Simulation summary

We ran PBEsol on HSE06 geometries on a B-for-Mg substitution adjacent to a N-for-O substitution (B_Mg–N_O) in rocksalt MgO (charge +1, spin 1/2, about Cs symmetry, nucleus: Mg with 5 O at 1.99 to 2.18 Å, 1 N at 2.23 Å and 1 B at 2.46 Å, 2.23 Å from the atom with the most spin, mean of 2 alike) (remark: this charge is never the stable one) and found that its quadrupole coupling eQVzz/h of ²⁵Mg is 1.91 MHz and its net spin on the atom (in its Voronoi cell) is 0.009 electrons.